Calculated properties

In the lab, unstrained RbI (Fm-3m) shows an electron mass of 0.72 m_e (polaron mass, cyclotron resonance). According to GLLB-SC, RbI (rubidium iodide) (Pm-3m, #221) (using the CsI cell parameters) has an electron effective mass of 0.36 m_0.

At the DFT (PBEsol) level, ordered PbHgS₁.₇₅Se₀.₂₅ (Cm, #8) (using the Pb₄Cd₄S₇Se cell parameters) shows an average nearest-neighbor distance of 2.615 Å and a mean Hg-site bond distance (CN = 4) of 2.564 Å.

According to DFT (r2SCAN), TiTaC₂ (Pmmn, #59) (uniaxially strained by +2.4% along [100], zero transverse strain) has a lowest zone-center optical phonon frequency (negative if imaginary) of 110.8 cm⁻¹.

At the DFT (PBE) level, RbLaMn4As4 (C2/m) (+2.25% shear strain between [010] and [001]) shows an average nearest-neighbor distance of 2.640 Å, a shortest center-to-vertex distance in the La coordination polyhedron of 3.210 Å and a largest La–ligand distance in the first coordination shell of 4.052 Å.

According to PBE+D3(BJ), TiSnS₄ (P-3m1, #164) (using the ZrSnS₄ cell parameters) has an average nearest-neighbor distance of 2.531 Å and a mean Ti-site bond distance (CN = 6) of 2.481 Å.

According to DFT (PBEsol), TiTa (P3m1, #156) has a cell parameter a of 2.886 Å, a length of lattice vector c of 14.48 Å, a mass per unit volume of 10.91 g/cm3, an average nearest-neighbor distance of 2.870 Å and a minimum nearest-neighbour distance for Ti of 2.836 Å.

At the RPBE level, ordered Sn₀.₃₇₅Ge₀.₆₂₅ (P3m1, #156) (remark: doubtful: it includes the strain energy of another functional's geometry) shows a formation energy of 0.12 eV atom⁻¹.

According to DFT (PBE), B2 IrAl (Pm-3m) has a Fermi velocity averaged over the Fermi surface of 3.812 10⁵ m/s, a Voigt–Reuss–Hill shear modulus of 90.55 GPa, a Young's modulus (Voigt–Reuss–Hill average) of 240.1 GPa, a C11 of 303.3 GPa, a C12 of 193.2 GPa and a C44 of 126.4 GPa.